Computed values

r2SCAN meta-GGA predicts that ZnCa4O5 in I4 has a shear modulus G of 69.4 GPa, a Young's modulus E of 174 GPa, a lateral contraction ratio ν of 0.25, a ρ of 3.90 g/cm^3, a bulk modulus under hydrostatic loading of 116 GPa and a universal anisotropic index of 0.13. r2SCAN meta-GGA predicts that Pd2Mg3Ca2 in C2/m has a shear modulus G of 22.8 GPa, a Young's modulus E of 59.4 GPa, a lateral contraction ratio ν of 0.30, a ρ of 3.81 g/cm^3, a bulk modulus under hydrostatic loading of 49.1 GPa and a universal anisotropic index of 0.56. r2SCAN meta-GGA predicts that Ru3PdGa4 in Pmmm has a shear modulus G of 98.0 GPa, a Young's modulus E of 254 GPa, a lateral contraction ratio ν of 0.30, a ρ of 10.5 g/cm^3, a bulk modulus under hydrostatic loading of 209 GPa and a universal anisotropic index of 0.03. r2SCAN meta-GGA predicts that CaCu2O3 in Cmmm has a shear modulus G of 53.0 GPa, a Young's modulus E of 139 GPa, a lateral contraction ratio ν of 0.31, a ρ of 5.03 g/cm^3, a bulk modulus under hydrostatic loading of 99.0 GPa and a universal anisotropic index of 5.9. r2SCAN meta-GGA predicts that Ca4As2N in I4/mmm has a shear modulus G of 35.9 GPa, a Young's modulus E of 89.2 GPa, a lateral contraction ratio ν of 0.24, a ρ of 3.30 g/cm^3, a bulk modulus under hydrostatic loading of 58.1 GPa and a universal anisotropic index of 0.19. r2SCAN meta-GGA predicts that Ca2Al3 in Fdd2 has a shear modulus G of 30.5 GPa, a Young's modulus E of 75.1 GPa, a lateral contraction ratio ν of 0.23, a ρ of 2.19 g/cm^3, a bulk modulus under hydrostatic loading of 46.6 GPa and a universal anisotropic index of 0.71. r2SCAN meta-GGA predicts that PtTmGe in Pnma has a shear modulus G of 60.3 GPa, a Young's modulus E of 158 GPa, a lateral contraction ratio ν of 0.31, a ρ of 12.9 g/cm^3, a bulk modulus under hydrostatic loading of 137 GPa and a universal anisotropic index of 0.37. r2SCAN+rVV10 gives Sb8Se9S3 in P-1 a shear modulus G of 13.9 GPa, a Young's modulus E of 35.4 GPa, a lateral contraction ratio ν of 0.28, a ρ of 5.44 g/cm^3, a bulk modulus under hydrostatic loading of 23.7 GPa and a universal anisotropic index of 2.0. r2SCAN meta-GGA gives Pt2NiW in Pmmm a shear modulus G of 134 GPa, a Young's modulus E of 348 GPa, a lateral contraction ratio ν of 0.30, a ρ of 18.6 g/cm^3, a bulk modulus under hydrostatic loading of 291 GPa and a universal anisotropic index of 0.72. r2SCAN meta-GGA gives Zn9Ir2Ca3 in Immm a shear modulus G of 33.8 GPa, a Young's modulus E of 88.0 GPa, a lateral contraction ratio ν of 0.30, a ρ of 7.30 g/cm^3, a bulk modulus under hydrostatic loading of 72.3 GPa and a universal anisotropic index of 0.71. r2SCAN meta-GGA predicts that La4Pd3Al in Pmm2 has a shear modulus G of 14.9 GPa, a Young's modulus E of 41.3 GPa, a lateral contraction ratio ν of 0.38, a ρ of 7.04 g/cm^3, a bulk modulus under hydrostatic loading of 59.1 GPa and a universal anisotropic index of 0.70. r2SCAN meta-GGA predicts that Sr4Mg3Ir2 in C2/m has a shear modulus G of 16.6 GPa, a Young's modulus E of 41.9 GPa, a lateral contraction ratio ν of 0.26, a ρ of 4.95 g/cm^3, a bulk modulus under hydrostatic loading of 28.0 GPa and a universal anisotropic index of 0.68. r2SCAN meta-GGA gives Zn3PdRh2Zr3 in P-62m a shear modulus G of 42.7 GPa, a Young's modulus E of 117 GPa, a lateral contraction ratio ν of 0.37, a ρ of 8.54 g/cm^3, a bulk modulus under hydrostatic loading of 147 GPa and a universal anisotropic index of 0.55. r2SCAN meta-GGA predicts that OsLiF6 in R-3 has a shear modulus G of 19.2 GPa, a Young's modulus E of 42.7 GPa, a lateral contraction ratio ν of 0.11, a ρ of 5.16 g/cm^3, a bulk modulus under hydrostatic loading of 16.4 GPa and a universal anisotropic index of 1.3. r2SCAN meta-GGA gives Sc2Ni2Rh4P in I4/mmm a shear modulus G of 48.3 GPa, a Young's modulus E of 134 GPa, a lateral contraction ratio ν of 0.38, a ρ of 8.32 g/cm^3, a bulk modulus under hydrostatic loading of 189 GPa and a universal anisotropic index of 0.50. r2SCAN meta-GGA predicts that Ni3Hf2Si4 in Cmce has a shear modulus G of 104 GPa, a Young's modulus E of 265 GPa, a lateral contraction ratio ν of 0.27, a ρ of 8.98 g/cm^3, a bulk modulus under hydrostatic loading of 192 GPa and a universal anisotropic index of 0.07. r2SCAN meta-GGA predicts that hexagonal perovskite Ru2ErBa3O9 has a shear modulus G of 60.2 GPa, a Young's modulus E of 157 GPa, a lateral contraction ratio ν of 0.31, a ρ of 7.10 g/cm^3, a bulk modulus under hydrostatic loading of 134 GPa and a universal anisotropic index of 0.18. r2SCAN meta-GGA gives IrRuZrMg in F-43m a shear modulus G of 80.8 GPa, a Young's modulus E of 211 GPa, a lateral contraction ratio ν of 0.30, a ρ of 10.5 g/cm^3, a bulk modulus under hydrostatic loading of 178 GPa and a universal anisotropic index of 0.00. r2SCAN meta-GGA predicts that Hf2TiPd4As4 in Pm has a shear modulus G of 55.8 GPa, a Young's modulus E of 147 GPa, a lateral contraction ratio ν of 0.32, a ρ of 9.77 g/cm^3, a bulk modulus under hydrostatic loading of 137 GPa and a universal anisotropic index of 0.23. r2SCAN meta-GGA gives Pt2PdNi in P4/mmm a shear modulus G of 91.1 GPa, a Young's modulus E of 241 GPa, a lateral contraction ratio ν of 0.33, a ρ of 16.3 g/cm^3, a bulk modulus under hydrostatic loading of 230 GPa and a universal anisotropic index of 0.42. r2SCAN meta-GGA predicts that Y2IrPdAl4 in Amm2 has a shear modulus G of 49.9 GPa, a Young's modulus E of 128 GPa, a lateral contraction ratio ν of 0.28, a ρ of 6.37 g/cm^3, a bulk modulus under hydrostatic loading of 94.0 GPa and a universal anisotropic index of 0.75. r2SCAN meta-GGA gives Al5Co4Ta in P4/mmm a shear modulus G of 117 GPa, a Young's modulus E of 288 GPa, a lateral contraction ratio ν of 0.23, a ρ of 7.40 g/cm^3, a bulk modulus under hydrostatic loading of 177 GPa and a universal anisotropic index of 0.39. r2SCAN meta-GGA predicts that Nb3TaC4 in Cmmm has a shear modulus G of 219 GPa, a Young's modulus E of 536 GPa, a lateral contraction ratio ν of 0.22, a ρ of 9.39 g/cm^3, a bulk modulus under hydrostatic loading of 319 GPa and a universal anisotropic index of 0.21. r2SCAN meta-GGA gives skutterudite Co2Ge3S3 in R-3 a shear modulus G of 91.7 GPa, a Young's modulus E of 219 GPa, a lateral contraction ratio ν of 0.19, a ρ of 5.60 g/cm^3, a bulk modulus under hydrostatic loading of 119 GPa and a universal anisotropic index of 0.07. Experimentally, Co2Ge3S3 (R3) has a density of 5.54 g/cm³ (directly measured density). r2SCAN meta-GGA predicts that TaW4Ir5 in P4/mmm has a shear modulus G of 189 GPa, a Young's modulus E of 481 GPa, a lateral contraction ratio ν of 0.27, a ρ of 20.7 g/cm^3, a bulk modulus under hydrostatic loading of 346 GPa and a universal anisotropic index of 0.72. r2SCAN meta-GGA gives Mn2Ga2Si in P-3m1 a shear modulus G of 53.1 GPa, a Young's modulus E of 138 GPa, a lateral contraction ratio ν of 0.30, a ρ of 6.39 g/cm^3, a bulk modulus under hydrostatic loading of 113 GPa and a universal anisotropic index of 1.8. r2SCAN meta-GGA gives CuY2Si3 in Imm2 a shear modulus G of 70.5 GPa, a Young's modulus E of 173 GPa, a lateral contraction ratio ν of 0.23, a ρ of 4.83 g/cm^3, a bulk modulus under hydrostatic loading of 105 GPa and a universal anisotropic index of 0.33. r2SCAN meta-GGA predicts that Ba2ScIrO6 in Fm-3m has a shear modulus G of 92.9 GPa, a Young's modulus E of 234 GPa, a lateral contraction ratio ν of 0.26, a ρ of 7.47 g/cm^3, a bulk modulus under hydrostatic loading of 164 GPa and a universal anisotropic index of 0.03. r2SCAN meta-GGA gives In4AuY5 in P4/mmm a shear modulus G of 27.9 GPa, a Young's modulus E of 73.5 GPa, a lateral contraction ratio ν of 0.32, a ρ of 7.07 g/cm^3, a bulk modulus under hydrostatic loading of 66.2 GPa and a universal anisotropic index of 2.0. r2SCAN meta-GGA predicts that MnPt2Cu in I4/mmm has a shear modulus G of 78.7 GPa, a Young's modulus E of 208 GPa, a lateral contraction ratio ν of 0.32, a ρ of 15 g/cm^3, a bulk modulus under hydrostatic loading of 193 GPa and a universal anisotropic index of 0.72. r2SCAN meta-GGA predicts that Al2NiLa8 in C2/m has a shear modulus G of 17.6 GPa, a Young's modulus E of 46.3 GPa, a lateral contraction ratio ν of 0.31, a ρ of 6.16 g/cm^3, a bulk modulus under hydrostatic loading of 41.5 GPa and a universal anisotropic index of 0.43. r2SCAN meta-GGA predicts that Sc3SbSe2 in C2/c has a shear modulus G of 46.0 GPa, a Young's modulus E of 116 GPa, a lateral contraction ratio ν of 0.26, a ρ of 5.20 g/cm^3, a bulk modulus under hydrostatic loading of 79.5 GPa and a universal anisotropic index of 1.1.